Calculated properties

Within PBEsol at r2SCAN's lattice, Al on Si's site next to Si on Hf's site in HfSiO4 in I41/amd (charge -2, C1 symmetry) is found to have an interatomic distance d_Al–O from the defect Al, averaged over 4 adjacent O atoms of 1.738 Å.
The Al(Y)-Vac(O) complex in cubic Y₂O₃ (charge +1, C1 symmetry) was studied in RPBE at r2SCAN's lattice, where its interatomic distance d_Al–O from the defect Al, averaged over 4 adjacent O atoms equals 1.871 Å.